First-principles data

Within PBEsol ΔSCF on r2SCAN geometries, a missing tungsten atom neighboring a carbon substitutional on sulfur in 2H-WS2 (P63/mmc) (2H polytype, at the measured lattice, charge -2, atom: S with 1 C at 1.79 Å and 2 W at 2.42 to 2.43 Å, 1.8 Å from the defect) (remark: such values missed their lab check, which had only other elements) is found to have a S 2p XPS chemical shift relative to the defect-free host of -0.17 eV.